## CoNi2In (space group P4/mmm)
r2SCAN meta-GGA results
remark: doubtful
bulk modulus: 157 GPa

## PdAgSn6 (space group R-3)
MACE-MPA-0 (machine-learned potential) results
bulk modulus: 47 GPa

## CuGaBr4 (space group I-4)
AM05 results
bulk modulus: 7 GPa

## TiPt2Al5 (space group I4/mmm)
MACE-MPA-0 (machine-learned potential) results
bulk modulus: 114 GPa

## Ba3LaAg4 (space group P4/mmm)
PET-OMat-S (machine-learned potential) results
bulk modulus: 26 GPa

## Ti4CrC2N3 (space group I4mm)
MACE-MPA-0 (machine-learned potential) results
remark: not the ground state
bulk modulus: 254 GPa

## Ga2SiSe (space group I-42d)
PBEsol+D3 results
bulk modulus: 67 GPa

## FePb4 (space group P4/mcc)
HSE03 results
remark: doubtful
bulk modulus: 38 GPa

## yttrium(III) bromide (space group R-3)
HSE06+D3 results
bulk modulus: 9 GPa

## MgCd2HgS4 (space group P3m1), on the lattice of MgCd2HgSe4
DFT (PBEsol) results
bulk modulus: 31 GPa

## ZrTiMoPd (space group P4mm)
PET-OMat-S (machine-learned potential) results
bulk modulus: 146 GPa

## W2MoGe6 (space group C222)
PET-OMAD-S (machine-learned potential) results
bulk modulus: 182 GPa

## Sr2LuAsO6 (space group C2/m)
DFT (PBEsol) results
bulk modulus: 160 GPa

## Al3BNAs3 (space group Cm)
PET-MAD-S 1.6 (machine-learned potential) results
bulk modulus: 90 GPa

## Zr2InC MAX phase
r2SCAN meta-GGA results
bulk modulus: 126 GPa
observed: bulk modulus = 127 GPa (MAX phase)

## Pd4AuCuSn2 (space group Pmmm)
PET-OMat-S (machine-learned potential) results
bulk modulus: 129 GPa